Calculated properties

compound, space group, case, functional, distance between the Ge-Ge neighbours that the load stretches most (at 0% shear strain) [Å], distance between the Ge-Ge neighbours that the load stretches most (at 1.4% shear strain) [Å], distance between the Ge-Ge neighbours that the load stretches most (at 3.5% shear strain) [Å], distance between the Ge-Ge neighbours that the load stretches most (at 7% shear strain) [Å], distance between the Ge-Ge neighbours that the load stretches most (at 10.5% shear strain) [Å], distance between the Ge-Ge neighbours that the load stretches most (at 14% shear strain) [Å]
germanium (Ge), Fd3̄m, "under (111)[11̄0] shear, all other stress components relaxed", DFT (r2SCAN), 2.460, 2.460, 2.462, 2.466, 2.474, 2.484